Calculated properties

| Crystal | Space group | Theory | ΔH_f [eV/atom] | experiment |
|---|---|---|---|---|
| Y17Zr2N21 | P4mm | DFT (r2SCAN) | -1.83 | - |
| YPdCu4 | F-43m | DFT (r2SCAN) | -0.35 | - |
| tungsten ditelluride | Pmn21 | r²SCAN+rVV10 | -0.12 | formation enthalpy = -0.131 eV/atom (single crystal, 298.15 K, fluorine combustion calorimetry) |
| Tl4Sr3O5 | P21/m | hybrid DFT (HSE06) | -1.62 | - |
| B5CN4 | Pmma | DFT-PBEsol | -1.02 | - |
| Mn8Ir9Au5Al4 | P4/mmm | DFT (r2SCAN) | -0.57 | - |
| Sr2ThIr8PbGe2Si6 | P4/mmm | DFT (r2SCAN) | -0.78 | - |
| Gd2Mo3O12 | P213 | DFT (r2SCAN) | -2.67 | - |
| HfTi3O8 | C222 | r²SCAN+rVV10 | -3.46 | - |
| CsRuIr2As3 | C2/m | DFT (r2SCAN) | -0.51 | - |
| Zr4CuC2 | P63/mmc | DFT (r2SCAN) | -0.55 | - |
| In7Cl9 | Pa-3 | r²SCAN+rVV10 | -1.14 | - |
| HfTa2B2C2 | R-3m | DFT (r2SCAN) | -0.85 | - |
| Rb2CdO2 | P21/c | DFT (r2SCAN) | -1.23 | - |
| Hf10Ta2Be4HgSi8Te4 | P2/m | r²SCAN+rVV10 | -0.73 | - |
| Zr3As2N2 | P-3m1 | DFT-PBEsol | -1.22 | - |
| In3TaS4 | I-43m | hybrid DFT (HSE06) | -0.62 | - |
| Lu6PdGe2Si8 | Pmm2 | DFT (r2SCAN) | -0.68 | - |
| Fe10Al6B | P-31m | DFT (r2SCAN) | -0.12 | - |
| Lu7MgW4O24 | P1 | r²SCAN+U | -3.14 | - |
| BiAlF6 | R-3 | DFT (r2SCAN) | -3.13 | - |
| TlNdSe2 | R-3m | DFT (r2SCAN) | -1.60 | - |
| Au2AlO2 | R-3m | DFT (r2SCAN) | -1.49 | - |
| Rh2Sb | Pnma | DFT (r2SCAN) | -0.36 | - |